DFT results

Compound & Symmetry & Method & Incompressibility [GPa] \\
\hline
K5Sr2Sb3 & I4/mmm & PBEsol & 17 \\
L12 PdAu3 & - & PET-MAD-S 1.6 (machine-learned potential) & 119 \\